Simulation summary

Al2Co5In (space group I4/mmm, No. 139) by PBEsol+DMFT → largest long-lived d-shell local moment in the paramagnetic state 1.698 μ_B, largest equal-time local magnetic moment of any d shell 1.909 μ_B, quasiparticle mass enhancement 4.453
HfTi2Ru3Al6 (space group Imm2) by rev-vdW-DF2 (remark: doubtful: it includes the strain energy of another functional's geometry) → E_f -0.53 eV/atom
Al2CuMo (space group P4/mmm, No. 123) by PET-OMat-S (machine-learned potential) → volume 14.1 Å³ per atom
AcLuTe3 (space group Cmcm, No. 63) by HISS → theoretical min. direct gap 1.567 eV, hole effective mass (harmonic mean over directions) 0.345 m₀, polycrystalline shear modulus in the Voigt-Reuss-Hill approximation 26.16 GPa, VRH Young's modulus 67.18 GPa, Poisson's ratio from the Hill-averaged bulk and shear moduli 0.284, longitudinal wave speed c_L in a polycrystal 3.383 km s⁻¹
NbHfB2 (space group Amm2) by DFT (PBEsol) → density of states within about 0.2 eV of the Fermi energy 0.350 states/eV per atom, average band velocity magnitude at E_F 5.078 10⁵ m/s, intraband plasma frequency ω_p (isotropic average) 4.775 eV, bulk resistivity × MFP, directional mean 12.20 10⁻¹⁶ Ω m²
kesterite CuLi2PS4 by WC → E_f -0.76 eV/atom
Cd4S2SeTe (space group R3m, No. 160) by Stillinger-Weber (force field) (remark: without LO-TO splitting) → highest-frequency Γ mode without LO–TO splitting 361 cm^-1
NiAs-type BaO, -1.2% [1-100] uniaxial strain by hybrid DFT (HSE06) → theoretical min. direct gap 3.833 eV, strain energy E_s 0.716 meV/atom, uniaxial stress (tension positive) -0.936 GPa; vs measured: unstrained BaO (NaCl type, Fm-3m): smallest direct gap 3.98 eV (single crystal, 2 K, direct gap at X point)
FeB-type BMn (space group Pnma, No. 62), biaxially strained by +1% in the (100) plane by PET-OMat-S (machine-learned potential) → lowest zone-centre optic mode frequency (negative when imaginary) 226.4 cm^-1
Ag3Co2Ti3 (space group P-62m, No. 189) by EAM (force field) → C44 42.88 GPa, Poisson's ratio from the Hill-averaged bulk and shear moduli 0.356, longitudinal wave speed c_L in a polycrystal 4.765 km s⁻¹, polycrystalline shear wave velocity 2.255 km s⁻¹, Debye temperature Θ_D from the average sound velocity 298.0 K
SSe2TeZr2 (space group P3m1, No. 156) by r²SCAN+rVV10 → volume 26.6 Å³ per atom
BrF2Na (space group P63/mmc, No. 194), uniaxial ε_[0001] = -1.5%, ε_⊥ = 0 by DFT-LDA → theoretical min. direct gap 1.380 eV
SY2 (space group P4/nmm, No. 129) by DFT-LDA → density of states within about 0.2 eV of the Fermi energy 0.881 states/eV per atom
F6MgTi (space group C2/m, No. 12) by DFT (PBEsol) (remark: doubtful) → electron effective mass 5.86 m₀
Ga3AlNAs3 (space group Pm), -0.5% biaxial strain in the (001) plane by hybrid DFT (HSE06) → strain energy E_s 0.803 meV/atom, ⟨σ_∥⟩ (tension positive) -0.992 GPa
MoSnW (space group I4/mmm, No. 139), biaxially strained by +1% in the (001) plane by hybrid DFT (HSE06) → theoretical band gap 0.00 eV